Simulation summary

Q: What does r2SCAN+rVV10 give for an orthorhombic Nb$_3$B$_4$ (001)/tetragonal pentamolybdenum trisilicide (110) junction, fit 4?
A: The work of separation is 4.38 J/m², the shortest distance across is 2.41 Å and the contact potential is -0.323 eV.

Task: estimate the r2SCAN+rVV10 result for a hexagonal Ta$_4$AlC$_3$ (0001)/paraelectric barium aluminate (0001) junction.
Answer: shortest distance across 2.41 Å and interface dipole 2.22 eV

Q: What does r2SCAN+rVV10 give for a CsCl-type NdHg (111)/hexagonal ruthenium (10-11) junction, fit 2?
A: The work of separation is 3.35 J/m², the shortest distance across is 2.51 Å and the contact potential is -2.35 eV.

Q: What does r2SCAN meta-GGA give for Ti$_4$N(130) [Cmmm, orthorhombic]?
A: The work function is 3.83 eV.

Q: What does r2SCAN+rVV10 give for P6322 Ni3N(0001) on P63/mmc BN(0001) (remark: this method failed a lab check: work of separation)?
A: The work of separation is 0.496 J/m².

Q: What does r2SCAN+rVV10 with HSE06 band edges give for cubic magnesium stannide (111) with a cubic ZrIr$_3$ (111) overlayer (remark: this method failed a lab check: a barrier's change between two metals on one substrate)?
A: The electron barrier is -0.0858 eV and the hole barrier is 0.127 eV.

Task: estimate the r2SCAN+rVV10 with HSE06 band edges result for a tetragonal lanthanum oxytelluride (103)/cuprite cuprous oxide (110) stack.
Answer: valence offset (film less substrate) 0.194 eV and conduction offset (film less substrate) 0.859 eV

Q: What does r2SCAN meta-GGA give for SrS3 [Pc]?
A: The density is 3.03 g/cm³, the energy above competing phases is 30 meV/atom and the cohesive energy is 3.87 eV/atom.

Task: estimate the r2SCAN+rVV10 result for Pm-3m CuAu3(110) on F-43m SiGe(110) (remark: this method failed a lab check: work of separation).
Answer: work of separation 2.59 J/m²

Task: estimate the r2SCAN+rVV10 with HSE06 band edges result for an orthorhombic distrontium silicide (001)/cubic lead sulfide (100) stack.
Answer: valence offset (film less substrate) 0.748 eV and conduction offset (film less substrate) 1.10 eV

Q: What does r2SCAN with HSE06 band edges give for lutetium on top of zinc selenide (001) (remark: this method failed a lab check: a barrier's change between two contacts on one III–V crystal; this method failed a lab check: a barrier's change between two nitrides or other such compounds on Si or Ge)?
A: The electron barrier is 0.664 eV and the hole barrier is 1.63 eV.

Q: What does r2SCAN meta-GGA give for Ta$_2$NiBe$_{16}$(11-20) [R3m, rhombohedral] (without spin polarization)?
A: The surface energy is 2.94 J/m².